First-principles data

According to r²SCAN+U, O7 P2 Pu1 (Pa$\bar{3}$) has an absolute local spin moment on Pu including SOC of 3.38 μ_B and a net μ$_{spin}$ (SOC) of 3.83 μB per formula unit.

According to r2SCAN, LiBaPuO5 (C2/c) has an absolute local spin moment on Pu including SOC of 1.00 μ_B.

According to r²SCAN+U, Mg1 Mn2 O6 W1 (P2$_{1}$/c) has an absolute local spin moment on Mn including SOC of 4.19 μ_B.

At the r2SCAN level, B4 Fe9 Ir3 (Pm) shows an absolute local spin moment on Ir including SOC of 0.42 μ_B, an absolute local spin moment on B including SOC of 0.16 μ_B and a net μ$_{spin}$ (SOC) of 24.16 μB per formula unit.

According to r²SCAN+rVV10, Mn2 Ta1 Te3 (P2$_{1}$/m) has an absolute local spin moment on Ta including SOC of 0.73 μ_B.

According to r²SCAN+rVV10, Rb2ThPaTe4 (P2/m) has an absolute local spin moment on Pa including SOC of 1.37 μ_B.

According to r2SCAN, ZrRhIrAl (F-43m) has an absolute local spin moment on Rh including SOC of 0.34 μ_B, an absolute local spin moment on Ir including SOC of 0.17 μ_B and a net μ$_{spin}$ (SOC) of 0.53 μB per formula unit.

At the r2SCAN level, CaPa(PO4)2 (P-1) shows an absolute local spin moment on Pa including SOC of 0.77 μ_B and a net μ$_{spin}$ (SOC) of 0.93 μB per formula unit.

At the r²SCAN+U level, O4 Pu1 U1 (R$\bar{3}$m) shows an absolute local spin moment on U including SOC of 0.98 μ_B, an absolute local spin moment on Pu including SOC of 4.19 μ_B and a net μ$_{spin}$ (SOC) of 5.77 μB per formula unit.

According to r2SCAN, La2AmO5 (C2/c) has an absolute local spin moment on Am including SOC of 4.33 μ_B and a net μ$_{spin}$ (SOC) of 4.84 μB per formula unit.

According to r²SCAN+U, Cd1 Cu1 O4 Pt1 (Imma) has an absolute local spin moment on Cu including SOC of 0.68 μ_B.

At the r²SCAN+rVV10 level, Ge1 I6 Pu1 (C2/m) shows an absolute local spin moment on Pu including SOC of 4.16 μ_B.

At the r2SCAN level, Co4 Ir3 Ni2 (C2/m) shows an absolute local spin moment on Co including SOC of 2.02 μ_B, an absolute local spin moment on Ni including SOC of 0.72 μ_B, an absolute local spin moment on Ir including SOC of 0.41 μ_B and a net μ$_{spin}$ (SOC) of 10.12 μB per formula unit.

According to r2SCAN, Ca3 La2 N6 Pu1 (C2/m) has an absolute local spin moment on Pu including SOC of 2.05 μ_B and an absolute local spin moment on N including SOC of 0.08 μ_B.

At the r2SCAN level, Ta2FeIr9 (P4/mmm) shows an absolute local spin moment on Fe including SOC of 3.35 μ_B.

At the r2SCAN level, Cr4 W3 (I4/mmm) shows an absolute local spin moment on Cr including SOC of 1.70 μ_B.